{"compound": "vacuum-separated ZrO2 (001) slab containing 2 cation planes and constructed from the non-centrosymmetric orthorhombic structure (space group Pca2_1)", "system": "polar axis c, with 2 H2O taken up on each face per 27 Å² cell, faces named by its polarization as cut", "method": "r2SCAN+rVV10", "remark": "not checked against measurements; the film left that phase as it relaxed, and what it became depends on the search", "surface excess energy per unit area relative to the parent crystal and gaseous H2O at 0 K, averaged over both sides [J m⁻²]": -0.201, "energy measured from the monoclinic (P21/c) bulk and a reservoir of free H2O at 0 K [meV per cation]": -133.0}
{"compound": "two-atom system of uncharged B and Mo in free space", "system": "lowest electronic state found, the interaction energy over the bare nuclei's repulsion", "method": "scalar-relativistic r2SCAN", "remark": "not checked against measurements", "screening function φ(0.125 Å)": 0.402, "screening function φ(0.15 Å)": 0.349, "screening function φ(0.2 Å)": 0.272, "screening function φ(0.25 Å)": 0.221, "screening function φ(0.3 Å)": 0.178, "screening function φ(0.35 Å)": 0.142}
{"compound": "amorphous SiO2 with a surface OH concentration of 4.1 per nm²", "system": "reaction O-SiH(NMe2)2* → O-SiH(NMeCH2)* + HNMe2 (hydrogen transfer between ligands; following O-H* + SiH(NMe2)3 → O-SiH(NMe2)2* + HNMe2; the grafted Si is bonded to one O of the surface), 1.45 nm² cell", "method": "ωB97M-V//r2SCAN+rVV10", "remark": "not checked against measurements; one patch of a glass that a learned potential made", "E_rxn to the isolated products, best site sampled [eV]": 2.75}
{"compound": "the gas-phase dissociative ionization e⁻ + Sb(iPr)Cl2 → Sb(iPr)Cl⁺ + Cl + 2 e⁻", "method": "ωB97M-V//ωB97X-D3(BJ)", "remark": "not checked against measurements", "thermochemical threshold at 0 K [eV]": 11.16}
{"compound": "Si–O bond scission by the F⁻ ion in water for the SiH2(OSiH3)–OSiH3 cluster model of hydrogen silsesquioxane (HSQ)", "system": "3 further explicit waters, etchant at 1 mol/L, associative path", "method": "PBE0-D3(BJ)/SMD//B3LYP-D4", "remark": "this method missed its lab check; the change with temperature is unreliable; rough, as its top isn't a saddle", "log10 of the Eyring rate constant per bond (s⁻¹) at 80 °C and 1 M etchant": -6.7}
{"compound": "L12 Ni3Ge", "space_group": "#221", "system": "r2SCAN structure", "method": "r2SCAN + Boltzmann transport with a constant mean free path", "remark": "not checked against measurements", "three-axis average of the transverse orbital MR at a field-mean free path product of 100 T nm [%]": 0.79, "three-axis average of the transverse orbital MR at a field-mean free path product of 1000 T nm [%]": 33, "longitudinal orbital magnetoresistance Δρ/ρ at Bℓ = 100 T nm, averaged over three axes [%]": 0.12, "longitudinal orbital magnetoresistance Δρ/ρ at Bℓ = 1000 T nm, averaged over three axes [%]": 2.1}
{"compound": "monoclinic HfO2", "space_group": "#14", "system": "N atom occupying an O lattice site (N_O), on the O site with 3 Hf neighbours at a mean 2.08 Å, net spin 0 μB at charge +3 and 1 μB at charge +2, in a metastable form at charge +3", "method": "DD-r2SCAN + one-dimensional multiphonon theory with HSE06 coupling", "remark": "one charge is never the lowest (negative U); a lower electronic state was found; the host also self-traps holes; the repulsion is overstated; such values missed their lab check badly, and real capture can be far faster", "hole capture cross-section σ_p at room temperature via direct multiphonon emission, defect charge q = +2 before capture [cm²]": 1.7e-20}
{"compound": "a-In-Zn-O (cation ratio In:Zn = 1:1)", "system": "O atom (bonded to 2 In and 1 Zn; 2.86 Å from the defect) at an O vacancy (charge +2; the missing O was bonded to 4 In; nearest metals In at 2.1 Å, In at 2.3 Å, In at 2.6 Å, In at 2.7 Å and Zn at 3.0 Å)", "method": "LAK on r2SCAN geometries", "remark": "such values missed their lab check; a learned potential made the glass; includes a lasting rearrangement of the glass", "C_Q (e²qQ/h) of ¹⁷O [MHz]": 4.66}